crystal	space group	case	method	remark	result
AlNO2Zn2	Cmc21, no. 36	-	r2SCAN	-	lowest optical phonon at the zone centre (negative if imaginary) 116.5 cm⁻¹; mean lattice thermal conductivity at 300 K 25.36 W/(m K); mean lattice thermal conductivity at 300 K with a single isotope of each element 26.71 W/(m K)
Ba2LaO6Ru	P-1, no. 2	under biaxial strain of +1% in the (100) plane	r2SCAN	not the ground state	lowest optical phonon at the zone centre (negative if imaginary) 46.11 cm⁻¹
BaCaCu2Ga2	P-3m1, no. 164	-	PBEsol	-	lowest optical phonon at the zone centre (negative if imaginary) 60.16 cm⁻¹
Al2Ta2Ti	P4/mbm, no. 127	-	MACE-MPA-0 (machine-learned potential)	-	lowest optical phonon at the zone centre (negative if imaginary) 69.31 cm⁻¹
BrCl2F4IK4	Amm2, no. 38	under biaxial strain of -3% in the (001) plane	r2SCAN	-	lowest optical phonon at the zone centre (negative if imaginary) 47.45 cm⁻¹; mean electronic relative permittivity 2.512; long-wavelength refractive index (mean over directions) 1.585
AlB4N5	I-4m2, no. 119	-	SG4	-	lowest optical phonon at the zone centre (negative if imaginary) 242.1 cm⁻¹
Ge2SSe2Te	Cm, no. 8	same cell size and shape as Si2STeSe2	rVV10	-	lowest optical phonon at the zone centre (negative if imaginary) 57.79 cm⁻¹
Nb4SSe3	P-6m2, no. 187	pressurized to 15 GPa	PBEsol	-	lowest optical phonon at the zone centre (negative if imaginary) 92.68 cm⁻¹
Br6SrTh	R-3, no. 148	under biaxial strain of -2% in the (0001) plane	PBEsol	-	lowest optical phonon at the zone centre (negative if imaginary) 30.85 cm⁻¹; mean electronic relative permittivity 3.529; long-wavelength refractive index (mean over directions) 1.879; birefringence (extraordinary less ordinary index) 0.003
MgZr3N	Pmmm	-	PBEsol	-	lowest optical phonon at the zone centre (negative if imaginary) 132.3 cm⁻¹; electron-phonon coupling constant λ 0.323; electrons' mean free path at 300 K 5.937 nm
CoGa2Rh3	P-3m1, no. 164	-	r2SCAN	-	lowest optical phonon at the zone centre (negative if imaginary) 130.2 cm⁻¹
VWP2	P-3m1	-	HSE06	-	lowest optical phonon at the zone centre (negative if imaginary) 206.0 cm⁻¹
K4Na2PSb	P-6m2, no. 187	-	HSE06	-	lowest optical phonon at the zone centre (negative if imaginary) 54.78 cm⁻¹
CuInO3SeSr2	P4/nmm, no. 129	-	r2SCAN	-	lowest optical phonon at the zone centre (negative if imaginary) -49.91 cm⁻¹
CuI2Rb3	Immm, no. 71	same cell size and shape as Rb3AuI2	HSE06	-	lowest optical phonon at the zone centre (negative if imaginary) 36.47 cm⁻¹
B4Zr3	Immm, no. 71	same cell size and shape as Nb3B4	r2SCAN	-	lowest optical phonon at the zone centre (negative if imaginary) 208.5 cm⁻¹